Simulation summary

| Crystal | Space group | Method | n_avg (long-wavelength limit, mean over directions) |
|---|---|---|---|
| HfSiC₂ | No. 156 | PBEsol | 3.460 |
| SnHfS₄ | No. 82 | PBEsol | 2.411 |
| Ca₂PBr | No. 166 | PBEsol | 2.430 |